Calculations on B<sub>2</sub>LuRu<sub>3</sub> [P6/mmm, no. 191] with HSE06 yield an E<sub>form</sub> of -0.58 eV atom⁻¹.
With SG4, we obtain for AuCuGaMg [F-43m, no. 216] a lowest zone-centre optic mode frequency (negative when imaginary) of 87.94 cm^-1.
With r2SCAN, we obtain for CuGa<sub>2</sub>Ni [I-4m2, no. 119] an average DOS within approximately ±0.2 eV of the Fermi level of 0.325 states/eV per atom and a mean carrier speed at the Fermi energy of 7.111 10⁵ m/s.
Calculations on ordered Cd<sub>0.5</sub>Mg<sub>0.5</sub>Se<sub>0.25</sub>Te<sub>0.75</sub> [R3m, no. 160] with HSE06 yield a calculated bandgap energy of 1.64 eV.
With GAM, we obtain for Ag<sub>4</sub>Al [Cmmm, no. 65] an average volume per atom of 20.1 A^3/atom.
With r2SCAN, we obtain for half-Heusler PtSbSc an E<sub>form</sub> of -1.32 eV atom⁻¹.
With PBEsol, we obtain for defect chalcopyrite Ga<sub>2</sub>Te<sub>4</sub>Zn [I-4, no. 82] an E<sub>form</sub> of -0.33 eV atom⁻¹.
Calculations on ordered K<sub>1.5</sub>Na<sub>0.5</sub>Te<sub>2</sub>O<sub>5</sub> [Pm, no. 6] with r2SCAN yield an average volume per atom of 21.3 A^3/atom.